Experimentally, VC (Fm-3m) has a Poisson's ratio of 0.22 (cubic). Within revPBE, rock-salt VC in Fm-3m is found to have an elastic constant C44 of 187.2 GPa, a Poisson's ratio (Hill average) of 0.216, a longitudinal speed of sound in a polycrystal of 10.01 km/s, a transverse speed of sound in a polycrystal of 6.022 km/s and an elastic Debye temperature of 949.1 K.

HfBrCl in P4/nmm was studied in PET-OMat-S (machine-learned potential), where its elastic constant C44 equals 51.90 GPa.

YPb₂ in P6/mmm, no. 191 was studied in PET-MAD-S 1.6 (machine-learned potential), where its elastic constant C44 equals 10.66 GPa, its Poisson's ratio (Hill average) equals 0.421, its longitudinal speed of sound in a polycrystal equals 2.675 km/s, its transverse speed of sound in a polycrystal equals 0.988 km/s and its elastic Debye temperature equals 108.6 K.

Within PET-OMat-S+D3(BJ) (machine-learned potential), HgZnTe₂ in R3m, no. 160 is found to have an elastic constant C44 of 14.59 GPa, a Poisson's ratio (Hill average) of 0.333, a longitudinal speed of sound in a polycrystal of 3.055 km/s, a transverse speed of sound in a polycrystal of 1.530 km/s and an elastic Debye temperature of 161.7 K.

Within SevenNet-l3i5 (machine-learned potential), Ti₅AlSiC₃ in R3m, no. 160 is found to have an elastic constant C44 of 83.23 GPa, a Poisson's ratio (Hill average) of 0.269, a longitudinal speed of sound in a polycrystal of 8.055 km/s, a transverse speed of sound in a polycrystal of 4.528 km/s and an elastic Debye temperature of 639.6 K.

B1 indium antimonide was studied in DFT (PBE), where its elastic constant C44 equals 4.63 GPa.

Ga₂AsSb in P-4m2, no. 115 (constrained to the In₂AsSb lattice) was studied in r²SCAN+D3(BJ), where its elastic constant C44 equals 29.89 GPa, its Poisson's ratio (Hill average) equals 0.031, its longitudinal speed of sound in a polycrystal equals 3.580 km/s, its transverse speed of sound in a polycrystal equals 2.491 km/s and its elastic Debye temperature equals 255.7 K.

CdZn2Ga2O6 in R3m was studied in SevenNet-0 (machine-learned potential), where its elastic constant C44 equals 30.85 GPa.